Calculated properties

the aqueous oxidation of the Si-H bond of SiH(GeH3)2-H (a cluster model of SiGe) by H2O2, 3 further explicit waters, etchant at 1 mol/L, multistep oxidation / PBE0-D3(BJ)/SMD//B3LYP-D4 (remark: this method missed its lab check; in ωB97M-V/SMD it lies below a neighboring minimum, so is no barrier from that side) / ΔG(separated reactants → TS1) for Si-O formation with 2 H transfers at 25 °C: 94.4 kJ mol⁻¹
the aqueous cleavage of the Ge-Si bond of Ge(SiH3)(OH)2-SiH3 (a cluster model of SiGe) by HO2⁻ (keeping its O-O bond), 3 further explicit waters, etchant at 1 mol/L, associative path / PBE0-D3(BJ)/SMD//B3LYP-D4 (remark: this method missed its lab check; no saddle was found, so a constrained structure stands in for it) / G(TS1) − G(separated reactants) for Ge–O formation at 25 °C: 24.8 kJ mol⁻¹
water-induced Si–F bond scission in the Si(SiH3)3–F cluster model of post-halogen-etch Si in aqueous media, associative reaction in pure water with 3 more waters included explicitly / DLPNO-CCSD(T)/CBS//B3LYP-D4 plus ωB97M-V/SMD solvation (remark: this method missed its lab check; in ωB97M-V/SMD it lies below a neighboring minimum, so is no barrier from that side) / ΔG(separated reactants → TS1) for Si-O formation with 2 H transfers at 25 °C: 92.7 kJ mol⁻¹
the aqueous cleavage of the Ge-Sn bond of GeF3-SnH3 (a cluster model of GeSn) by OH⁻, 3 further explicit waters, etchant at 1 mol/L, associative path / ωB97M-V/C-PCM//B3LYP-D4 (remark: this method missed its lab check; no saddle was found, so a constrained structure stands in for it) / ΔG‡(TS1) vs. separated reactants (Ge–O formation + H transfer, 25 °C): 46.6 kJ mol⁻¹